Within r2SCAN, SrPt$_2$Zn$_3$ intermetallic (No. 191) is found to have a bulk modulus B of 104 GPa. the yttrium platinum silicide YPtSi$_2$ (No. 63) was studied in r2SCAN, where its bulk modulus B equals 137 GPa. Pd$_2$AuBi$_4$ intermetallic (No. 166) was studied in r2SCAN+rVV10, where its bulk modulus B equals 90 GPa. TiRh$_2$Pt intermetallic (No. 123) was studied in r2SCAN, where its bulk modulus B equals 259 GPa.